DFT results

Formula  Symmetry  Case  Theory  Remark  Result
alpha-SnO  -  v_Sn-F_O associate, defect charge of -1  r2SCAN meta-GGA  such values missed their lab check, which had only other elements  initial-state ΔEB(Sn 3d), defective minus perfect crystal, for a single atom 4.7 Å from the defect centre (lower signed value of 2 site types there) -0.42 eV; initial-state Sn 3d core-level binding energy shift relative to the pristine crystal for an atom 4.7 Å from the defect center (higher value of 2 inequivalent site types at that distance) -0.12 eV
gaseous AsCl2(OiPr)  -  name: dichloro(isopropoxy)arsine  ωB97X-D3(BJ)  -  As Hirshfeld charge 0.41 e; Hirshfeld charge on each Cl atom -0.15 e; net Hirshfeld charge on the OiPr ligand -0.11 e
O diffusion along the coincidence interface between Ru (0001) and the N-terminated (111) face of TiN  -  surface cell ratio 16:13, misorientation 13.9°, ε1 = 0.3% and ε2 = 0.3% in TiN  RPBE  the same calculation in r2SCAN missed its lab check; an idealized interface; some host atoms leave their sites in the lowest form  E_seg relative to the most stable bulk Ru site (negative = bound) -2.04 eV
Co  Fm-3m  Ti-C pair (Ti on Co's site and interstitial C), 108-site supercell, 3.92 Å apart, sharing 1 host neighbour, C beside 6 Co  r2SCAN meta-GGA  -  relaxation volume change ΔV_rel on pairing 0.2 Å3; maximum host-atom displacement 0.12 angstrom; QTAIM atomic charge q(Ti) 1.32 e; minimum Ti-Co distance 2.46 angstrom; Ti off-site displacement 0.01 angstrom; QTAIM atomic charge q(C) -0.96 e
one Cu adatom at the triangular-microfaceted B step of the Zn(0001) surface  -  -  DFT (PBEsol)  the same calculation in r2SCAN+rVV10 missed its lab check on barriers  upper-terrace diffusion barrier (hopping) 0.041 eV; migration barrier along the step bottom, by hopping 0.358 eV; activation energy for hopping down over the step edge, starting at the upper edge 0.068 eV; Ehrlich–Schwöbel barrier via hopping (saddle-point energy at the step minus that on the terrace) 0.027 eV; downhill exchange barrier at the step, from the upper edge 0.030 eV; ΔEES for the exchange mechanism, ETS(descent) − ETS(terrace) -0.011 eV
monoclinic ZrO2  No. 14  Nb_Zr-C_O associate, charge +3, on the O site with 3 Zr at 2.05 to 2.16 Å, atom: Nb with 6 O at 1.96 to 2.29 Å and 1 C at 2.03 Å, part of the defect  HSE06 ΔSCF on r2SCAN geometries  such values missed their lab check, which had only other elements  Nb 3d core-level shift with respect to Nb_Zr in the +1 charge state -0.70 eV
Re  No. 194  unsupported nanowire of diameter 0.45 nm with its axis along [2-1-10], made, 3 atoms/cell  PBEsol on rescaled r2SCAN geometries  not checked against measurements  excess energy with respect to bulk at 0 K 3.254 eV per atom; surface excess energy based on nominal area at 0 K 4.03 J m⁻²
In-Ga-Zn oxide (amorphous, 2:3:1 metal atomic ratio)  -  O atom (bonded to 3 In and 1 Zn; 3.23 Å from the defect) at an O vacancy (charge 0; the missing O was bonded to 1 In and 2 Ga; nearest metals In at 1.6 Å, Ga at 1.8 Å, Ga at 2.1 Å, In at 2.9 Å and In at 3.6 Å)  HSE06 on r2SCAN geometries  such values missed their lab check; a learned potential made the glass  ¹⁷O QCC (C_Q) -1.73 MHz